{"formula": "potassium interstitial in methylated silica glass (SiCOH) with two methyls per three silicon atoms", "case": "Fermi level at mid-gap", "xc": "r²SCAN+rVV10 on r²SCAN geometries", "remark": "not checked against measurements; the glass is a bond-switching model", "energetically favored charge state [e]": 1}
{"formula": "added Ba atom in a-Si3N4", "case": "Fermi level at mid-gap", "xc": "DFT-r2SCAN", "remark": "not checked against measurements; a learned potential made the glass; no lower charge was tried; the guest binds to a flaw of the glass in some cells", "energetically favored charge state [e]": 0.00}
{"formula": "strontium interstitial in methylated silica glass (SiCOH) with two methyls per three silicon atoms", "case": "Fermi level at mid-gap", "xc": "HSE06 on r²SCAN geometries", "remark": "not checked against measurements; the glass is a bond-switching model", "energetically favored charge state [e]": 2}
{"formula": "added Li atom in a-SiO2", "case": "Fermi level at mid-gap", "xc": "r²SCAN+rVV10 on r²SCAN geometries", "remark": "not checked against measurements; a learned potential made the glass", "energetically favored charge state [e]": 1}
{"formula": "single Li impurity atom in fluorosilicate glass (FSG) (SiOF) with 7% F", "case": "Fermi level at mid-gap", "xc": "HSE06 on r²SCAN geometries", "remark": "not checked against measurements; the glass is a bond-switching model", "energetically favored charge state [e]": 1}
{"formula": "added Cs atom in a-InGaZnO4", "case": "Fermi level at mid-gap", "xc": "DD-PBE0 on r²SCAN geometries", "remark": "not checked against measurements; a learned potential made the glass", "energetically favored charge state [e]": 1}
{"formula": "Si", "sg": "Fd-3m", "case": "Sb on Si's site at the 90° Shockley partial, Burgers vector 1/6⟨112⟩, line along ⟨110⟩, glide plane (111), core structure: glide set, with the single-period reconstruction, one defect per 15.4 Å of line", "xc": "HSE06 on r²SCAN geometries", "remark": "not checked against measurements", "equilibrium charge state q at the dislocation core for EF = E_VBM + Eg/2 [e]": 1, "most stable charge state in the bulk with the Fermi level at mid-gap [e]": 1, "core-site defect level (+1/0) above bulk Ev [eV]": 0.84, "core-site defect level (0/-1) above bulk Ev [eV]": 0.91}
{"formula": "gallium(III) arsenide", "sg": "F-43m, no. 216", "case": "Be substituting for Ga at the Ga core of a 90° Shockley partial, Burgers vector 1/6⟨112⟩, line along ⟨110⟩, glide plane (111), core structure: glide set, with the double-period reconstruction, one defect per 16.0 Å of line", "xc": "HSE06 on r²SCAN geometries", "remark": "not checked against measurements", "equilibrium charge state q at the dislocation core for EF = E_VBM + Eg/2 [e]": 1, "most stable charge state in the bulk with the Fermi level at mid-gap [e]": -1}
{"formula": "added Cu atom in a-CaMgSi2O6", "case": "Fermi level at mid-gap", "xc": "PBEsol on r²SCAN geometries", "remark": "not checked against measurements; a learned potential made the glass", "energetically favored charge state [e]": 1}
{"formula": "gallium(III) nitride", "sg": "P63mc, no. 186", "case": "Mg substituting for Ga at a c-type threading screw dislocation (TSD), Burgers vector [0001], line along [0001], lowest core structure found, one defect per 10.4 Å of line", "xc": "HSE06 on r²SCAN geometries", "remark": "not checked against measurements", "equilibrium charge state q at the dislocation core for EF = E_VBM + Eg/2 [e]": 0.00, "most stable charge state in the bulk with the Fermi level at mid-gap [e]": -1, "core-site defect level (+1/0) above bulk Ev [eV]": 1.39, "core-site defect level (0/-1) above bulk Ev [eV]": 1.71, "Fermi level above the bulk VBM at which the defect in the bulk changes between charge states 0 and -1 [eV]": 0.11}
{"formula": "added Ni atom in a-CaMgSi2O6", "case": "Fermi level at mid-gap", "xc": "DFT-r2SCAN", "remark": "not checked against measurements; a learned potential made the glass", "energetically favored charge state [e]": 1}
{"formula": "single Al impurity atom in a bond-switched amorphous SiO2 network at ordinary density", "case": "Fermi level at mid-gap", "xc": "HSE06 on r²SCAN geometries", "remark": "not checked against measurements; the glass is a bond-switching model", "energetically favored charge state [e]": 1}